Calculated properties

Formula; Space group; System; Functional; Remark; Result
Lu3AlO6; Pm; -; HSE06@PBE; -; computed minimum direct energy gap 3.845 eV
InScO3; R3c; -; HSE; -; computed minimum direct energy gap 4.188 eV
Hg4TeO7; F-43m; -; AM05; -; density of states within about 0.4 eV of the Fermi energy 0.294 states/eV per atom
TaNbCN; P3m1; +1.2% uniaxial strain along [0001]; SCAN; -; computed bandgap 0.0 eV
RuRhAl2; P4/mmm; -; GGA-PBE; -; lowest Γ-point phonon frequency excluding acoustic modes (imaginary reported as negative) 137.7 cm-1
ordered W0.25Mo0.75S2; P-6m2; -; rVV10; -; V/N 19 Å³/atom
SnSSe; -; atomically thin sheet, +3% biaxial strain in its plane; GGA-PBEsol; doubtful; electron affinity 5.5 eV
SbTe3; R3m; at 2 GPa; GGA-PBEsol; -; volumetric strain -3.830 %
Nb3Ga; Pm-3m; on the lattice of Nb3Si; GGA-PBEsol; -; "c11 142.5 GPa; c12 218.1 GPa; c44 84.17 GPa"
Ru5Ni; P-6m2; -; SevenNet-0 (machine-learned potential); -; lowest Γ-point phonon frequency excluding acoustic modes (imaginary reported as negative) 34.98 cm-1
ordered Al0.75Ga0.25P; Cm; +2.4% uniaxial strain along [010]; LDA; -; computed bandgap 1.3 eV
Ga5AlN6; R3; -; AM05; -; computed bandgap 2.4 eV
TiMo; Cmmm; -0.5% uniaxial strain along [010]; GGA-PBE; -; "longest Ti–X distance (X = first-shell neighbor) 3.179 Å; average transverse strain 0.190 %"
MnSnTa2O8; C2/m; spins alternating (010) planes; LDA+U; doubtful: it includes the strain energy of another functional's geometry; total energy relative to the ferromagnetically initialized calculation -3.85 meV per Mn atom
Bi3SbSeTe5; Cm; -; PBE+D3(BJ); -; "cell parameter a 20.13 Å; length of lattice vector b 4.312 Å; lattice parameter c 7.479 Å; D_calc 7.549 g/cm³; average nearest-neighbor distance 3.015 Å; lattice angle β of the conventional cell 96.81 deg"
HfZrSn2Se8; -; sheet, -1.2% uniaxial strain along a shortest lattice vector; LDA; -; computed bandgap 0.0 eV